Simulation summary

NaAlSe2 (I-42d, tetragonal)
functional: r²SCAN, of the electrons alone, at long wavelengths
Δn: 0.009
optical index n: 2.091